Task: estimate the r²SCAN result for an O atom (bonded to 1 In and 3 Zn; 2.77 Å from the defect) at an O vacancy (charge 0; the missing O was bonded to 1 In and 2 Zn; nearest metals In at 1.2 Å, Zn at 1.8 Å, Zn at 1.8 Å, In at 3.4 Å and Zn at 3.5 Å) in amorphous indium zinc oxide with an atomic In:Zn ratio of 1:1 (remark: not checked against measurements; a learned potential made the glass; with the core hole its sign may differ).
Answer: initial-state ΔBE(O 1s) vs. the O mean in the defect-free film 0.03 eV and O 1s binding energy shift in the initial-state approximation, relative to the same atom without the defect 0.05 eV

Q: What does r²SCAN give for an O atom (bonded to 3 Ga; 2.98 Å from the defect) at interstitial H (charge -1; as H on metal; nearest metals Ga at 1.6 Å, Ga at 2.5 Å, Ga at 3.0 Å, Ga at 3.2 Å and Ga at 3.3 Å) in amorphous Ga₂O₃ (remark: not checked against measurements; a learned potential made the glass; usually not the lowest form at this charge; includes a lasting rearrangement of the glass; without the cell's charged background, about 0.2 eV higher per unit of positive charge; with the core hole its sign may differ)?
A: The initial-state ΔBE(O 1s) vs. the O mean in the defect-free film is -0.01 eV and the O 1s binding energy shift in the initial-state approximation, relative to the same atom without the defect is 0.00 eV.

Task: estimate the r²SCAN result for an O atom (bonded to 2 Ga and 1 Zn; 3.59 Å from the defect) at interstitial H (charge +1; as a hydroxyl; nearest metals Ga at 2.4 Å, Zn at 2.4 Å, Zn at 2.5 Å, Ga at 2.6 Å and Zn at 2.7 Å) in amorphous gallium zinc oxide with an atomic Ga:Zn ratio of 1:5 (remark: not checked against measurements; a learned potential made the glass; without the cell's charged background, about 0.2 eV higher per unit of positive charge; with the core hole its sign may differ).
Answer: initial-state ΔBE(O 1s) vs. the O mean in the defect-free film 0.13 eV and O 1s binding energy shift in the initial-state approximation, relative to the same atom without the defect 0.03 eV

Task: estimate the r²SCAN result for an O atom (bonded to 3 In; 3.50 Å from the defect) at interstitial H (charge +1; as a hydroxyl; nearest metals In at 2.3 Å, Ga at 2.4 Å, Ga at 2.7 Å, In at 3.0 Å and In at 3.2 Å) in amorphous indium gallium oxide with an atomic In:Ga ratio of 2:1 (remark: not checked against measurements; a learned potential made the glass; without the cell's charged background, about 0.2 eV higher per unit of positive charge; with the core hole its sign may differ).
Answer: initial-state ΔBE(O 1s) vs. the O mean in the defect-free film -0.29 eV and O 1s binding energy shift in the initial-state approximation, relative to the same atom without the defect -0.05 eV

Task: estimate the r²SCAN result for an O atom (bonded to 3 In and 1 Ga; 3.85 Å from the defect) at an O vacancy (charge 0; the missing O was bonded to 1 In and 2 Zn; nearest metals Zn at 1.6 Å, In at 1.6 Å, Zn at 1.9 Å, Ga at 3.4 Å and Ga at 3.6 Å) in a-In–Ga–Zn–O with cation ratio In:Ga:Zn = 1:2:1 (remark: not checked against measurements; a learned potential made the glass; with the core hole its sign may differ).
Answer: initial-state ΔBE(O 1s) vs. the O mean in the defect-free film 0.05 eV and O 1s binding energy shift in the initial-state approximation, relative to the same atom without the defect -0.18 eV

Q: What does r²SCAN give for an O atom (bonded to 1 Ga and 3 Zn; 3.58 Å from the defect) at interstitial H (charge -1; as a hydroxyl; nearest metals Zn at 2.5 Å, Ga at 2.6 Å, Ga at 2.6 Å, Zn at 2.7 Å and Zn at 2.9 Å) in amorphous gallium zinc oxide with an atomic Ga:Zn ratio of 1:1 (remark: not checked against measurements; a learned potential made the glass; metals trap two of the electrons; without the cell's charged background, about 0.2 eV higher per unit of positive charge; with the core hole its sign may differ)?
A: The initial-state ΔBE(O 1s) vs. the O mean in the defect-free film is 0.14 eV and the O 1s binding energy shift in the initial-state approximation, relative to the same atom without the defect is 0.05 eV.

Task: estimate the r²SCAN result for an O atom (bonded to 3 In and 1 Zn; 4.00 Å from the defect) at an O vacancy (charge +2; the missing O was bonded to 3 In; nearest metals In at 2.1 Å, In at 2.1 Å, In at 2.7 Å, Zn at 3.0 Å and In at 3.8 Å) in amorphous indium zinc oxide with an atomic In:Zn ratio of 5:1 (remark: not checked against measurements; a learned potential made the glass; without the cell's charged background, about 0.2 eV higher per unit of positive charge; with the core hole its sign may differ).
Answer: initial-state ΔBE(O 1s) vs. the O mean in the defect-free film 0.11 eV and O 1s binding energy shift in the initial-state approximation, relative to the same atom without the defect 0.17 eV

Q: What does r²SCAN give for an O atom (bonded to 4 In; 3.79 Å from the defect) at interstitial H (charge -1; as H on metal; nearest metals In at 2.1 Å, In at 2.2 Å, In at 2.4 Å, In at 2.5 Å and In at 3.2 Å) in amorphous In₂O₃ (remark: not checked against measurements; a learned potential made the glass; usually not the lowest form at this charge; includes a lasting rearrangement of the glass; without the cell's charged background, about 0.2 eV higher per unit of positive charge; with the core hole its sign may differ)?
A: The initial-state ΔBE(O 1s) vs. the O mean in the defect-free film is -0.24 eV and the O 1s binding energy shift in the initial-state approximation, relative to the same atom without the defect is 0.01 eV.

Task: estimate the r²SCAN result for an O atom (bonded to 4 In; 3.50 Å from the defect) at an O vacancy (charge 0; the missing O was bonded to 1 In and 2 Ga; nearest metals Ga at 1.1 Å, Ga at 1.7 Å, In at 2.6 Å, In at 3.0 Å and Zn at 3.3 Å) in a-In–Ga–Zn–O with cation ratio In:Ga:Zn = 2:1:1 (remark: not checked against measurements; a learned potential made the glass; with the core hole its sign may differ).
Answer: initial-state ΔBE(O 1s) vs. the O mean in the defect-free film 0.23 eV and O 1s binding energy shift in the initial-state approximation, relative to the same atom without the defect -0.03 eV

Q: What does r²SCAN give for an O atom (bonded to 2 In, 1 Ga and 1 Zn; 3.04 Å from the defect) at an O vacancy holding one H (charge -1; as H on metal; the missing O was bonded to 2 In and 2 Zn; nearest metals Zn at 1.7 Å, Zn at 1.9 Å, In at 2.4 Å, Zn at 2.5 Å and Ga at 3.2 Å) in a-In–Ga–Zn–O with cation ratio In:Ga:Zn = 3:1:1 (remark: not checked against measurements; a learned potential made the glass; it may ionize in a larger cell; metals trap two of the electrons, and in HSE06 such forms are almost never as stable as charge +1; includes a lasting rearrangement of the glass; without the cell's charged background, about 0.2 eV higher per unit of positive charge; with the core hole its sign may differ)?
A: The initial-state ΔBE(O 1s) vs. the O mean in the defect-free film is 0.75 eV and the O 1s binding energy shift in the initial-state approximation, relative to the same atom without the defect is 0.08 eV.

Task: estimate the r²SCAN result for an O atom (bonded to 1 In and 2 Ga; 3.37 Å from the defect) at an O vacancy holding one H (charge +1; as H on metal; the missing O was bonded to 1 In and 2 Ga; nearest metals Ga at 1.9 Å, In at 2.2 Å, Ga at 2.3 Å, Ga at 3.1 Å and Ga at 3.7 Å) in amorphous indium gallium oxide with an atomic In:Ga ratio of 1:2 (remark: not checked against measurements; a learned potential made the glass; without the cell's charged background, about 0.2 eV higher per unit of positive charge; with the core hole its sign may differ).
Answer: initial-state ΔBE(O 1s) vs. the O mean in the defect-free film 0.56 eV and O 1s binding energy shift in the initial-state approximation, relative to the same atom without the defect 0.10 eV

Q: What does r²SCAN give for an O atom (bonded to 1 In and 4 Zn; 3.13 Å from the defect) at an O vacancy (charge +2; the missing O was bonded to 2 In and 1 Zn; nearest metals Zn at 2.4 Å, Zn at 2.6 Å, In at 2.7 Å, In at 3.0 Å and In at 3.1 Å) in a-In–Ga–Zn–O with cation ratio In:Ga:Zn = 2:1:3 (remark: not checked against measurements; a learned potential made the glass; without the cell's charged background, about 0.2 eV higher per unit of positive charge; with the core hole its sign may differ)?
A: The initial-state ΔBE(O 1s) vs. the O mean in the defect-free film is 1.00 eV and the O 1s binding energy shift in the initial-state approximation, relative to the same atom without the defect is 0.23 eV.

Task: estimate the r²SCAN result for an O atom (of a hydroxyl; neighbours In at 2.08 Å (which has 3 O), In at 2.21 Å (6 O), In at 2.43 Å (5 O); H at 1.017 Å; 1.02 Å from the defect) at interstitial H (charge -1; as a hydroxyl; nearest metals In at 2.6 Å, In at 2.6 Å, In at 2.7 Å, In at 2.8 Å and In at 3.1 Å) in a-In–Ga–Zn–O with cation ratio In:Ga:Zn = 10:1:1 (remark: not checked against measurements; a learned potential made the glass; it may ionize in a larger cell; metals trap two of the electrons, and in HSE06 such forms are almost never as stable as charge +1; without the cell's charged background, about 0.2 eV higher per unit of positive charge; with the core hole its sign may differ).
Answer: initial-state ΔBE(O 1s) vs. the O mean in the defect-free film 0.64 eV and O 1s binding energy shift in the initial-state approximation, relative to the same atom without the defect 1.10 eV

Q: What does r²SCAN give for an O atom (bonded to 1 In and 2 Zn; 2.44 Å from the defect) at interstitial H (charge +1; as a hydroxyl; nearest metals In at 2.6 Å, In at 2.6 Å, Zn at 2.7 Å, Zn at 2.7 Å and In at 3.0 Å) in a-In–Ga–Zn–O with cation ratio In:Ga:Zn = 5:1:6 (remark: not checked against measurements; a learned potential made the glass; without the cell's charged background, about 0.2 eV higher per unit of positive charge; with the core hole its sign may differ)?
A: The initial-state ΔBE(O 1s) vs. the O mean in the defect-free film is -0.50 eV and the O 1s binding energy shift in the initial-state approximation, relative to the same atom without the defect is -0.28 eV.

Task: estimate the r²SCAN result for an O atom (bonded to 3 Ga; 2.64 Å from the defect) (the higher in shift of 2 such) at an O vacancy holding one H (charge +1; as H on metal; the missing O was bonded to 2 Ga and 1 Zn; nearest metals Zn at 1.7 Å, Ga at 1.8 Å, Ga at 3.1 Å, Ga at 3.3 Å and Ga at 3.3 Å) in amorphous gallium zinc oxide with an atomic Ga:Zn ratio of 2:1 (remark: not checked against measurements; a learned potential made the glass; without the cell's charged background, about 0.2 eV higher per unit of positive charge; with the core hole its sign may differ).
Answer: initial-state ΔBE(O 1s) vs. the O mean in the defect-free film 0.39 eV and O 1s binding energy shift in the initial-state approximation, relative to the same atom without the defect 0.04 eV

Q: What does r²SCAN give for an O atom (bonded to 3 In and 1 Zn; 3.28 Å from the defect) at two interstitial H from a split H2 (charge 0; as one H on metal and a hydroxyl; the metals nearest to either H are Zn at 1.8 Å, In at 2.0 Å, Zn at 2.5 Å, In at 2.6 Å and In at 2.6 Å) in amorphous indium zinc oxide with an atomic In:Zn ratio of 2:1 (remark: not checked against measurements; a learned potential made the glass; with the core hole its sign may differ)?
A: The initial-state ΔBE(O 1s) vs. the O mean in the defect-free film is 0.16 eV and the O 1s binding energy shift in the initial-state approximation, relative to the same atom without the defect is 0.20 eV.

Task: estimate the r²SCAN result for an O atom (bonded to 1 In and 2 Ga; 2.38 Å from the defect) at interstitial H (charge -1; as H on metal; nearest metals Ga at 1.5 Å, In at 2.5 Å, Ga at 2.8 Å, Ga at 2.9 Å and Ga at 3.2 Å) in amorphous indium gallium oxide with an atomic In:Ga ratio of 1:5 (remark: not checked against measurements; a learned potential made the glass; usually not the lowest form at this charge; without the cell's charged background, about 0.2 eV higher per unit of positive charge; with the core hole its sign may differ).
Answer: initial-state ΔBE(O 1s) vs. the O mean in the defect-free film -0.11 eV and O 1s binding energy shift in the initial-state approximation, relative to the same atom without the defect -0.10 eV

Q: What does r²SCAN give for an O atom (bonded to 2 In, 1 Ga and 1 Zn; 3.35 Å from the defect) at interstitial H (charge -1; as a hydroxyl; nearest metals Ga at 2.3 Å, Ga at 2.5 Å, Ga at 2.6 Å, Zn at 2.6 Å and In at 2.6 Å) in a-In–Ga–Zn–O with cation ratio In:Ga:Zn = 2:1:2 (remark: not checked against measurements; a learned potential made the glass; metals trap two of the electrons, and in HSE06 such forms are almost never as stable as charge +1; includes a lasting rearrangement of the glass; without the cell's charged background, about 0.2 eV higher per unit of positive charge; with the core hole its sign may differ)?
A: The initial-state ΔBE(O 1s) vs. the O mean in the defect-free film is -0.23 eV and the O 1s binding energy shift in the initial-state approximation, relative to the same atom without the defect is -0.07 eV.

Task: estimate the r²SCAN result for an O atom (bonded to 2 In and 2 Zn; 3.11 Å from the defect) at an O vacancy holding two H (charge +2; as one H on metal and a hydroxyl; the missing O was bonded to 1 In and 3 Zn; nearest metals In at 1.9 Å, Zn at 2.2 Å, Zn at 2.2 Å, Zn at 2.3 Å and In at 3.3 Å) in amorphous In-Zn oxide (In:Zn = 1:3) (remark: not checked against measurements; a learned potential made the glass; without the cell's charged background, about 0.2 eV higher per unit of positive charge; with the core hole its sign may differ).
Answer: initial-state ΔBE(O 1s) vs. the O mean in the defect-free film 0.53 eV and O 1s binding energy shift in the initial-state approximation, relative to the same atom without the defect 0.01 eV

Q: What does r²SCAN give for an O atom (bonded to 1 In and 2 Ga; 2.76 Å from the defect) at an O vacancy holding one H (charge +1; as H on metal; the missing O was bonded to 1 In, 1 Ga and 2 Zn; nearest metals Zn at 1.9 Å, Zn at 1.9 Å, In at 2.2 Å, Ga at 2.5 Å and Ga at 3.6 Å) in a-In–Ga–Zn–O with cation ratio In:Ga:Zn = 1:4:1 (remark: not checked against measurements; a learned potential made the glass; without the cell's charged background, about 0.2 eV higher per unit of positive charge; with the core hole its sign may differ)?
A: The initial-state ΔBE(O 1s) vs. the O mean in the defect-free film is 0.64 eV and the O 1s binding energy shift in the initial-state approximation, relative to the same atom without the defect is 0.06 eV.

Q: What does r²SCAN give for an O atom (bonded to 3 Ga; 1.69 Å from the defect) at an O vacancy (charge +2; the missing O was bonded to 2 Ga and 1 Zn; nearest metals Ga at 1.6 Å, Ga at 2.4 Å, Zn at 2.8 Å, Ga at 3.4 Å and Ga at 3.6 Å) in amorphous Ga-Zn oxide (Ga:Zn = 5:1) (remark: not checked against measurements; a learned potential made the glass; without the cell's charged background, about 0.2 eV higher per unit of positive charge; with the core hole its sign may differ)?
A: The initial-state ΔBE(O 1s) vs. the O mean in the defect-free film is 0.38 eV and the O 1s binding energy shift in the initial-state approximation, relative to the same atom without the defect is 0.41 eV.

Q: What does r²SCAN give for an O atom (neighbours In at 2.04 Å (which has 5 O), In at 2.10 Å (6 O), In at 2.11 Å (6 O)) in amorphous indium gallium oxide with an atomic In:Ga ratio of 1:1 (defect-free, quenched sample 5) (remark: not checked against measurements; a learned potential made the glass)?
A: The initial-state ΔBE(O 1s) vs. the O mean in the defect-free film is -1.20 eV.

Q: What does r²SCAN give for an O atom (bonded to 4 Zn; 2.94 Å from the defect) at an O vacancy (charge +2; the missing O was bonded to 1 Ga and 3 Zn; nearest metals Zn at 2.1 Å, Zn at 2.3 Å, Ga at 2.9 Å, Zn at 2.9 Å and Zn at 3.4 Å) in a-In–Ga–Zn–O with cation ratio In:Ga:Zn = 1:1:2 (remark: not checked against measurements; a learned potential made the glass; without the cell's charged background, about 0.2 eV higher per unit of positive charge; with the core hole its sign may differ)?
A: The initial-state ΔBE(O 1s) vs. the O mean in the defect-free film is 0.27 eV and the O 1s binding energy shift in the initial-state approximation, relative to the same atom without the defect is 0.01 eV.

Q: What does r²SCAN give for an O atom (bonded to 4 In; to 3 In without the defect; 2.63 Å from the defect) at an O vacancy with one H 2.0 Å away (charge -1; as H on metal; the missing O was bonded to 3 In; the metals nearest to the vacant site are In at 1.7 Å, In at 1.7 Å, In at 2.2 Å, Ga at 3.6 Å and Ga at 3.6 Å) in a-In–Ga–Zn–O with cation ratio In:Ga:Zn = 3:1:2 (remark: not checked against measurements; a learned potential made the glass; metals trap two of the electrons, and in HSE06 such forms are almost never as stable as charge +1; without the cell's charged background, about 0.2 eV higher per unit of positive charge; with the core hole its sign may differ)?
A: The initial-state ΔBE(O 1s) vs. the O mean in the defect-free film is 0.18 eV and the O 1s binding energy shift in the initial-state approximation, relative to the same atom without the defect is 0.16 eV.